{"formula": "orthorhombic Mg2PtO4", "sg": "Cmmm, no. 65", "xc": "r2SCAN", "remark": "without LO-TO splitting", "ω_max(Γ) [cm-1]": 597}
{"formula": "CsRbPdH4", "sg": "I-4m2", "xc": "mTASK", "remark": "doubtful", "electron effective mass [m_e]": 1.61}
{"formula": "trigonal Ti2Pt2Se7Te", "sg": "P3m1, no. 156", "case": "on the lattice of Zr2Pt2Se7Te", "xc": "MS0", "average DOS within approximately ±0.4 eV of the Fermi level [states/eV per atom]": 0.386}
{"formula": "cubic IrCu", "sg": "Pm-3m, no. 221", "xc": "PBEsol", "V/N [Å3/atom]": 12.7}
{"formula": "tetragonal MnFe8Co3Ni4", "sg": "P4mm, no. 99", "xc": "PBEsol", "remark": "doubtful", "lattice parameter a [Å]": 2.460, "unit cell dimension c [Å]": 28.15, "D_calc [g/cm^3]": 8.902, "mean distance to the closest neighbouring atom [Å]": 2.457}
{"formula": "PbB2SnO6", "sg": "R-3", "xc": "r2SCAN", "Hill shear modulus [GPa]": 50.67, "E_VRH [GPa]": 133.5, "C11 [GPa]": 260.1, "C12 [GPa]": 95.33, "C13 [GPa]": 89.62}
{"formula": "monoclinic AgCu2Sn4", "sg": "C2/m, no. 12", "xc": "HSE12", "V/N [Å3/atom]": 21.2}
{"formula": "cubic AgBGe4N4", "sg": "P-43m, no. 215", "xc": "DD-RSH-CAM", "calculated VBM–CBM gap [eV]": 2.29}